| formula | space group | case | functional | remark | result |
|---|---|---|---|---|---|
| Mn<sub>3</sub>Cu<sub>11</sub> | C2/m, monoclinic | - | DFT (PBEsol) | - | largest spin moment on one atom 3.476 μB |
| C<sub>4</sub>H<sub>8</sub>N<sub>2</sub>O<sub>4</sub> | C2/m, monoclinic | shear strain of +1.2% between the [100] and [010] directions | DFT-LDA | doubtful | hole mass (harmonic mean over directions) 5.700 m_e |
| C<sub>3</sub>H<sub>5</sub>N<sub>3</sub>O<sub>8</sub> | Cmc2<sub>1</sub>, orthorhombic | at 2 GPa | rVV10 | doubtful: two programs disagree under rVV10 | mean electron mass 6.42 electron masses |
| TiNb<sub>2</sub> | Cmcm, orthorhombic | +1% biaxial strain parallel to (100) | HSE06 hybrid DFT | - | volume 18 Å³ per atom |